Calculated properties

r2SCAN+rVV10 gives Cs4Cr2S5 (P-1) an energy above hull of 5 meV/atom, a cohesive energy of 3.60 eV/atom and a density of 3.79 g/cm³.

r2SCAN+rVV10 predicts that monoclinic BiSe₂ (C2/m) has a mean electron effective mass of 0.26 m_e.

r2SCAN gives cubic MgPtCuGa (F4̄3m) a mean Bader basin volume (Mg) of 5.1 Å³, a mean Bader basin volume (Pt) of 24.7 Å³, a mean Bader basin volume (Cu) of 14.5 Å³ and a mean Bader basin volume (Ga) of 13.6 Å³.

r2SCAN predicts that hexagonal Y₅Tl₃ (P6₃/mcm) has a states at Fermi level with spin-orbit coupling of 0.96 per eV per atom.